Simulation summary

Formula & Symmetry & Theory & Remark & Magnetization M [μB/atom] \\
\hline
PbBaF$_{6}$ & R-3, no. 148 & r²SCAN & - & 0.00 \\
Al$_{7}$Gd$_{4}$Ca$_{2}$Si$_{3}$O$_{23}$N & C2, no. 5 & r²SCAN & the magnetic order is undecided & 0.00 \\
half-Heusler SnAuSc & F-43m, no. 216 & GGA-PBEsol & - & 0.00 \\
VTiC$_{2}$ & R-3m, no. 166 & r2SCAN+rVV10 & - & 0.00 \\
Mn$_{12}$AgSe$_{12}$At & P1, no. 1 & HSE & - & 0.00 \\
Ti$_{2}$BO & I4$_{1}$/amd, no. 141 & r²SCAN & the magnetic order is undecided & 0.00 \\
UB$_{6}$O$_{12}$ & R-3, no. 148 & r²SCAN & - & 0.00 \\
RbSrLaP$_{2}$O$_{8}$ & P6$_{4}$, no. 172 & GGA-PBEsol & - & 0.00 \\
L12 Pt$_{3}$Sc & Pm-3m, no. 221 & r²SCAN & - & 0.00 \\
AlRu$_{2}$Fe$_{2}$Ti$_{2}$SiH & Pmmm, no. 47 & r²SCAN & the magnetic order is undecided & 0.00 \\
Mo$_{2}$NbO$_{8}$F & Cc, no. 9 & HSE06+D3 & - & 0.00 \\
MgPdPtPb & Cmcm & GGA-PBEsol & - & 0.00 \\
AlZr$_{4}$KC$_{2}$O$_{2}$ & P6$_{3}$/mmc, no. 194 & r²SCAN & - & 0.00 \\
BaGeSiO5 & P21/m & HSE & - & 0.00 \\
La$_{3}$Li$_{3}$Sb$_{4}$ & I-43d, no. 220 & r2SCAN+rVV10 & - & 0.00 \\
Mo$_{8}$RhIn$_{15}$O$_{48}$ & Cmm2, no. 35 & r2SCANh & - & 0.00 \\
Hf$_{2}$CI$_{2}$ & P-3m1, no. 164 & r2SCAN+rVV10 & - & 0.00 \\
PtSi$_{2}$ & Fm-3m, no. 225 & GGA-PBEsol & - & 0.00 \\
Si$_{2}$P$_{3}$H & Cc, no. 9 & r²SCAN & - & 0.00 \\
Al$_{7}$Ga$_{2}$ & P-3m1, no. 164 & r²SCAN & - & 0.00 \\
Ni$_{9}$Nb$_{2}$Ta & I4/mmm, no. 139 & r²SCAN & - & 0.00 \\
YRbO$_{2}$ & R-3m, no. 166 & r2SCAN+rVV10 & - & 0.00 \\
CaLiAs & Pnma, no. 62 & r2SCAN+rVV10 & - & 0.00 \\
Sn$_{2}$Ga$_{27}$In$_{3}$O$_{48}$ & P1, no. 1 & r2SCANh & - & 0.00 \\
hexagonal Co$_{3}$N & - & r²SCAN & - & 0.00 \\
Pd$_{2}$IrCo$_{3}$ & Amm2, no. 38 & r²SCAN & - & 1.29 \\
Cd$_{3}$Si$_{2}$I$_{6}$F$_{8}$ & P-3, no. 147 & r²SCAN & - & 0.00 \\
Hf$_{2}$Po & C2/m, no. 12 & r²SCAN & - & 0.00 \\
Ca2ZnAl2GeSi2 & P3m1 & r²SCAN & - & 0.00 \\
Ag7Cu8GaAl16S32 & Cm & r2SCANh & - & 0.00 \\
Re$_{2}$Ti$_{5}$O$_{14}$ & P2$_{1}$/c, no. 14 & r²SCAN & - & 0.00 \\
ScKO$_{2}$ & R-3m, no. 166 & HSE & - & 0.00 \\